Computed values

- (2×1)-reconstructed Si(100) surface with each dimer atom capped by a single H, band of the symmetric C-H stretch of CH3 bonded to Si (3 modes per cell) at the reacting site after the step Si-H* + SiMe3(NMe2) → Si-SiMe3* + HNMe2, 1.2 nm² supercell: GGA-PBEsol (remark: not checked against measurements; the product may have lower forms; rough, from few k-points) IR intensity per cell summed over both in-plane directions 6.9 km/mol
- amorphous SiO2 surface model (OH coverage = 4.1 nm⁻²), band of the C-H stretch of CH3 bonded to C (one mode per cell) at the reacting site before the step O-H* + O-Hf(NEtMe)3* → (O)2Hf(NEtMe)2* + HNEtMe (earlier: Hf(NEtMe)4 binds at O-H and loses NEtMe as HNEtMe), 1.5 nm² supercell: r2SCAN+rVV10 (remark: not checked against measurements; one small patch, and a learned potential made the glass) absolute IR intensity A per cell (E-field perpendicular to the surface) 0.1 km/mol